Task: estimate the DFT-r2SCAN result for potassium oxopentachloromolybdate(V) (I4mm) (-2% uniaxial strain parallel to [100]) (remark: doubtful).
Answer: electron band mass 1.86 m0

Q: What does r2SCAN+D3(BJ) give for carbon dioxide (Pa-3) (at 1 GPa)?
A: The frequency of the lowest Γ-point optical mode (negative values denote imaginary frequencies) is 88.48 cm⁻¹.

Task: estimate the PET-OMAD-S (machine-learned potential) result for CGe13Si2 (P3m1).
Answer: heat of formation 0.18 eV per atom

Task: estimate the PET-OMat-S (machine-learned potential) result for Al5B2N8Sc (P3m1).
Answer: heat of formation -1.13 eV per atom